DFT results

compound	symmetry	case	theory	remark	result	experimental value
ZrSnTe4	-	sheet, +2.4% uniaxial strain along a shortest lattice vector	PBE	-	density of states within about 0.2 eV of the Fermi level 0.324 states/eV per atom; energy relative to the unstrained cell 3.538 meV/atom; uniaxial stress, positive in tension 0.942 N/m	-
Cs3Sb	P63/mmc	-	r²SCAN	doubtful	density of states within about 0.2 eV of the Fermi level 0.143 states/eV per atom	-
Zr2V3C2N3	I4mm	-	LDA	-	density of states within about 0.2 eV of the Fermi level 0.697 states/eV per atom	-
ZnAl3	Pm-3m	-	r²SCAN	-	density of states within about 0.2 eV of the Fermi level 0.340 states/eV per atom; mean Fermi velocity 15.17 10⁵ m/s	-
CoZrHfP	Pm	-	TPSS	-	density of states within about 0.2 eV of the Fermi level 0.773 states/eV per atom	-
PtMg	P213	-	WC	-	density of states within about 0.2 eV of the Fermi level 0.405 states/eV per atom	-
GaAlAs2	P4/mmm	-	PBEsol	-	density of states within about 0.2 eV of the Fermi level 0.494 states/eV per atom; mean Fermi velocity 6.818 10⁵ m/s	-
Ca3TiCAs2	P-6m2	at 2 GPa	r²SCAN	not the ground state	density of states within about 0.2 eV of the Fermi level 0.495 states/eV per atom; spin polarisation near the Fermi level 10.82 %; largest spin moment on one atom 0.608 μB	-
CuTi	Cmcm	-	PBEsol	-	density of states within about 0.2 eV of the Fermi level 1.080 states/eV per atom	-
Mo	Im-3m	-	r²SCAN	-	density of states within about 0.2 eV of the Fermi level 0.560 states/eV per atom; mean Fermi velocity 8.274 10⁵ m/s; shear modulus (Hill average) 122.5 GPa; Young's modulus (Hill average) 319.8 GPa; elastic constant C11 488.2 GPa; elastic constant C12 165.3 GPa	shear modulus = 125.6 GPa, Young's modulus = 320 GPa (bcc), C11 = 455 GPa (single crystal), C12 = 176 GPa (single crystal, 293 K, ultrasonic)
MnP-type WP	-	(001) biaxial strain, ε = +1.5%	PBE	-	density of states within about 0.2 eV of the Fermi level 0.436 states/eV per atom; energy relative to the unstrained cell 5.830 meV/atom; mean in-plane stress, positive in tension 4.237 GPa	-
CrCS	Pmn21	(001) biaxial strain, ε = +0.8%	PBEsol	-	density of states within about 0.2 eV of the Fermi level 0.651 states/eV per atom; energy relative to the unstrained cell 1.201 meV/atom; mean in-plane stress, positive in tension 2.075 GPa	-
TaSi3C2Ge2	P3m1	-	GFN1-xTB (tight binding)	-	density of states within about 0.2 eV of the Fermi level 0.524 states/eV per atom	-
zinc blende NbN	-	-	r2SCAN+rVV10	-	density of states within about 0.2 eV of the Fermi level 0.659 states/eV per atom	-
PbAl2SrO6	P4/mmm	at p = 6 GPa	r²SCAN	-	density of states within about 0.2 eV of the Fermi level 0.433 states/eV per atom	-
InAg	C2/m	-	r²SCAN	-	density of states within about 0.2 eV of the Fermi level 0.305 states/eV per atom; mean Fermi velocity 12.68 10⁵ m/s	-
awaruite (FeNi3)	-	(001) biaxial strain, ε = +1.2%	AM05	-	density of states within about 0.2 eV of the Fermi level 0.733 states/eV per atom; mean Fermi velocity 3.251 10⁵ m/s; spin polarisation near the Fermi level -58.87 %; largest spin moment on one atom 2.770 μB	unstrained Fe0.25Ni0.75 (Pm-3m): ordered moment = 3.1 μB (single crystal, for Fe, 300 K, atomically ordered, neutron scattering)
Zr4HfCN4	Imm2	-	LDA	-	density of states within about 0.2 eV of the Fermi level 0.305 states/eV per atom	-
PtGe2Te3	Immm	-	vdW-DF-cx	-	density of states within about 0.2 eV of the Fermi level 0.401 states/eV per atom	-
AuFeV2	P4/mmm	at p = 16 GPa	PBE	-	density of states within about 0.2 eV of the Fermi level 1.288 states/eV per atom; mean Fermi velocity 2.635 10⁵ m/s; spin polarisation near the Fermi level 12.47 %; largest spin moment on one atom 0.923 μB	-
PtIrMo6	Pm-3	-	TPSS	-	density of states within about 0.2 eV of the Fermi level 1.194 states/eV per atom	-
GeP3	R-3m	at p = 2 GPa	PBE	-	density of states within about 0.2 eV of the Fermi level 0.212 states/eV per atom	-
GaInNi4Mn2	R-3m	-3.6% uniaxial deformation along [1-100]	PBEsol	-	density of states within about 0.2 eV of the Fermi level 0.642 states/eV per atom; spin polarisation near the Fermi level -28.11 %; largest spin moment on one atom 3.338 μB; energy relative to the unstrained cell 6.569 meV/atom; uniaxial stress, positive in tension -4.609 GPa	-
Cr2Nb4C3	P-3m1	on the lattice of Ta2Nb4C3	PBEsol	doubtful	density of states within about 0.2 eV of the Fermi level 0.704 states/eV per atom	-